DFT results

Q: What does DFT-r2SCAN give for hexagonal Al₃Co₂Nb₃ (No. 189)?
A: The lowest optical-branch frequency at the BZ center (negative for an imaginary mode) is 137.9 cm⁻¹.

Q: What does CHGNet 0.3.0+D3(BJ) (machine-learned potential) give for 1T-S₂Sn (biaxially strained by +1.6% in the (10-10) plane)?
A: The lowest optical-branch frequency at the BZ center (negative for an imaginary mode) is 134.0 cm⁻¹.

Task: estimate the DFT-PBEsol result for Cd7Sn (Fm-3m) (on the lattice of Ag7Sn).
Answer: lowest optical-branch frequency at the BZ center (negative for an imaginary mode) 71.43 cm⁻¹

Task: estimate the DFT-PBEsol result for monoclinic AuLaTe₂ (No. 12).
Answer: lowest optical-branch frequency at the BZ center (negative for an imaginary mode) -33.55 cm⁻¹